Calculated properties

| formula | system | theory | remark | result |
|---|---|---|---|---|
| AlMe3 adsorbed on bare zinc-blende ZnS(110) | coverage 0.82 per nm², intact | RPBE-D3//r²SCAN+rVV10 | the same calculation in r2SCAN+rVV10 missed its lab check; counts from the monomer, though the vapour can be largely dimers | adsorption energy, defined as E(adsorbate/surface) − E(surface) − E(free adsorbate) -0.91 eV |
| N₂ on clean NiAl(110) | undissociated, 1.08 molecules/nm² | RPBE | the same calculation in r2SCAN+rVV10 missed its lab check | adsorption energy, defined as E(adsorbate/surface) − E(surface) − E(free adsorbate) 0.17 eV |
| CF₃COOH adsorbed on a bare NiSi(010) slab, Pnma convention with the shortest lattice constant along b | undissociated, 0.89 molecules/nm² | vdW-DF2 | not checked against measurements; the thin slab distorts; the surface is metastable, as it has a lower form; at best metastable, as a reacted form is lower in r2SCAN+rVV10 | adsorption energy, defined as E(adsorbate/surface) − E(surface) − E(free adsorbate) -1.43 eV |
| EtSH adsorbed on Si(111), with one Cl on each top Si atom | undissociated, 0.87 molecules/nm² | RPBE-D3//r²SCAN+rVV10 | not checked against measurements | adsorption energy, defined as E(adsorbate/surface) − E(surface) − E(free adsorbate) -0.26 eV |
| aniline adsorbed on Ge(100)-(2×1), with one Cl on each dimer atom | undissociated, 0.78 molecules/nm² | ωB97M-V//r²SCAN+rVV10 | not checked against measurements | adsorption energy, defined as E(adsorbate/surface) − E(surface) − E(free adsorbate) -0.44 eV |
| SiF3CH3 adsorbed on Ru(0001) | - | RPBE//rev-vdW-DF2 | the same calculation in rev-vdW-DF2 missed its lab check | energy of adsorption (negative = exothermic) 0.20 eV; energy of formation from CH₄(g), SiH₄(g), HF(g) and H₂(g) -3.18 eV |
| C₂H₆ on Mo(110) | - | r²SCAN+rVV10//rev-vdW-DF2 | the same calculation in rev-vdW-DF2 missed its lab check | energy of adsorption (negative = exothermic) -0.32 eV; E_form using CH₄ gas and H₂ gas as references 0.48 eV |
| H₂O on hydroxylated α-Al₂O₃(11̄02) (4.1 terminal OH, 4.1 bridging OH per nm²) | undissociated, 0.82 molecules/nm² | r²SCAN+rVV10 | not checked against measurements | adsorption energy, defined as E(adsorbate/surface) − E(surface) − E(free adsorbate) -2.06 eV |
| TiCl₄ on AlN(101̄0) with every top Al capped by one OH and every top N capped by one H | undissociated, 1.08 molecules/nm² | r²SCAN+rVV10 | not checked against measurements; the surface is metastable, as it has a lower form | adsorption energy, defined as E(adsorbate/surface) − E(surface) − E(free adsorbate) -1.71 eV |
| O₂(ads) on clean Rh(111) | undissociated, 1.01 molecules/nm² | RPBE | the same calculation in r2SCAN+rVV10 missed its lab check | adsorption energy, defined as E(adsorbate/surface) − E(surface) − E(free adsorbate) -0.98 eV |
| EtSH adsorbed on hydroxylated monoclinic HfO2(001), with 7.6 bridging OH per nm² | undissociated, 0.95 molecules/nm² | RPBE-D3//r²SCAN+rVV10 | not checked against measurements | adsorption energy, defined as E(adsorbate/surface) − E(surface) − E(free adsorbate) -0.73 eV |
| MeOH adsorbed on hydroxylated β-Ga2O3(010), with 5.8 terminal OH and 5.8 bridging OH per nm² | undissociated, 0.73 molecules/nm² | rev-vdW-DF2//r²SCAN+rVV10 | not checked against measurements | adsorption energy, defined as E(adsorbate/surface) − E(surface) − E(free adsorbate) -0.90 eV |
| acetylacetone (enol) adsorbed on bare α-quartz SiO2(0001), closed by siloxane bridges | undissociated, 0.70 molecules/nm² | rev-vdW-DF2//r²SCAN+rVV10 | not checked against measurements | adsorption energy, defined as E(adsorbate/surface) − E(surface) − E(free adsorbate) -0.44 eV |
| SiH3(NMe2) adsorbed on bare Ta(110) | undissociated, 0.81 molecules/nm² | rev-vdW-DF2 | the same calculation in r2SCAN+rVV10 missed its lab check; at best metastable, as a reacted form is lower in r2SCAN+rVV10 | adsorption energy, defined as E(adsorbate/surface) − E(surface) − E(free adsorbate) -2.73 eV |
| HBr on β-Si₃N₄(0001) with surface coverages of 6.0 OH/nm² and 6.0 NH/nm² | undissociated, 0.67 molecules/nm² | rev-vdW-DF2//r²SCAN+rVV10 | not checked against measurements; the surface is metastable, as it has a lower form | adsorption energy, defined as E(adsorbate/surface) − E(surface) − E(free adsorbate) -0.29 eV |
| Al(Me-amd)(C₂H₅)₂ adsorbed on Al/Ir-terminated IrAl(110) | Me-amd: N,N'-dimethylacetamidinate | rev-vdW-DF2 | this method missed its lab check | energy of adsorption (negative = exothermic) -2.14 eV; formation energy ΔEf with respect to solid aluminum and gaseous CH₄, NH₃ and H₂ 4.00 eV |
| OH/a-InGaZnO₄, clean amorphous surface | undissociated, 0.86 molecules/nm² | r²SCAN+rVV10 | not checked against measurements; the gap nearly closes, so it's sensitive to the cell and method; one small patch, and a learned potential made the glass | adsorption energy, defined as E(adsorbate/surface) − E(surface) − E(free adsorbate) -1.94 eV |
| Zr(NMe2)4 adsorbed on hydroxylated anatase TiO2(001), with 4.7 terminal OH per nm² | undissociated, 0.78 molecules/nm² | ωB97M-V//r²SCAN+rVV10 | not checked against measurements; the real surface's reconstruction is left out; at best metastable, as a reacted form is lower in r2SCAN+rVV10 | adsorption energy, defined as E(adsorbate/surface) − E(surface) − E(free adsorbate) -2.29 eV |
| adsorbed H₂O₂ on a bare monoclinic ZrO₂ (1̄11) surface | undissociated, 0.75 molecules/nm² | r²SCAN+rVV10 | at best metastable, as a reacted form is lower in r2SCAN+rVV10 | adsorption energy, defined as E(adsorbate/surface) − E(surface) − E(free adsorbate) -1.50 eV |
| surface-bound AlH₃ on aluminum-terminated RuAl(100) | - | r²SCAN+rVV10//rev-vdW-DF2 | the same calculation in rev-vdW-DF2 missed its lab check | energy of adsorption (negative = exothermic) -2.67 eV; ΔEf vs. Al(s) and H₂(g) -1.12 eV |
| HF on clean InP(110) | undissociated, 0.68 molecules/nm² | RPBE-D3//r²SCAN+rVV10 | the same calculation in r2SCAN+rVV10 missed its lab check | adsorption energy, defined as E(adsorbate/surface) − E(surface) − E(free adsorbate) -0.50 eV |
| c-CH₂CH₂CH₂CH₂CH₂CH₂CH₂CH₂/Ir(211) | - | RPBE//rev-vdW-DF2 | the same calculation in rev-vdW-DF2 missed its lab check | energy of adsorption (negative = exothermic) 0.32 eV; E_form using CH₄ gas and H₂ gas as references 7.12 eV |
| NH₃ adsorbed on bare 4H-SiC(112̄0) | undissociated, 0.93 molecules/nm² | ωB97M-V//r²SCAN+rVV10 | the same calculation in r2SCAN+rVV10 missed its lab check | adsorption energy, defined as E(adsorbate/surface) − E(surface) − E(free adsorbate) -2.35 eV |
| SiF₃N(CH₃)₂ adsorbed on the Si-terminated HfSi(210) surface (b < c < a) | - | rev-vdW-DF2 | this method missed its lab check | energy of adsorption (negative = exothermic) -0.92 eV; ΔEf (references: CH₄(g), NH₃(g), SiH₄(g), HF(g), H₂(g)) -3.49 eV |